With r2SCAN+rVV10, we obtain for the etch step *NbF + *F → NbF2(g) (the Nb is an adatom, and takes F from the terrace) on Nb(110) with 3.3 F per nm² on its terrace (1.23 nm² cell) a Bader charge of the reacting Nb atom in the activated complex of 0.53 e and a Bader charge of the reacting F atom in the activated complex of -0.81 e.